Computed values

InGaZnO4 with an amorphous structure, O atom (bonded to 1 In and 2 Ga; 2.56 Å from the defect) at interstitial H (charge +1; as a hydroxyl; nearest metals Ga at 2.4 Å, Ga at 2.6 Å, In at 2.7 Å, In at 2.8 Å and In at 2.8 Å) by LAK on r2SCAN geometries (remark: such values missed their lab check; a learned potential made the glass) => ¹⁷O quadrupolar coupling constant C_Q 5.40 MHz